DFT results

[r2SCAN meta-GGA] CaHfO3 [R32]: calculated VBM–CBM gap = 5.0 eV
[DD-r²SCANH with spin-orbit coupling] Sr2TeS [R-3m]: calculated VBM–CBM gap = 2.7 eV
[HSE06 hybrid DFT] WSe3Br6 [P-1]: calculated VBM–CBM gap = 0.3 eV
[PBE0] NaLi2AlF6 [Pna2_1]: calculated VBM–CBM gap = 10.5 eV
[HSE06 hybrid DFT] RbCaAs [Pnma]: calculated VBM–CBM gap = 2.3 eV
[DD-r²SCANH with spin-orbit coupling] Ta3O7F [Cmmm]: calculated VBM–CBM gap = 4.4 eV
[HSE06 hybrid DFT] TlAl2F7 [Cmcm]: calculated VBM–CBM gap = 5.2 eV
[r2SCAN meta-GGA] TlAgW2O8 [P-1]: calculated VBM–CBM gap = 0.2 eV
[DFT (PBE)] Cr2B3 [Cmcm]: calculated VBM–CBM gap = 0.0 eV
[TASK] wurtsalt ZnZrN2: calculated VBM–CBM gap = 2.9 eV
[HSE06 hybrid DFT] AcHCl2 [P63/mmc]: calculated VBM–CBM gap = 5.6 eV
[r²SCAN+rVV10] NaMg2PCl2 [P-3m1]: calculated VBM–CBM gap = 2.9 eV
[evGW0] KMgP [P4/nmm]: calculated VBM–CBM gap = 2.9 eV
[HSE06 hybrid DFT] Tl4HgTe2Se [Iba2]: calculated VBM–CBM gap = 0.5 eV
[DFT (PBE)] Rh2SF [P-6m2]: calculated VBM–CBM gap = 0.0 eV
[r²SCAN+D4] AsPH4Cl2 [Cm]: calculated VBM–CBM gap = 2.6 eV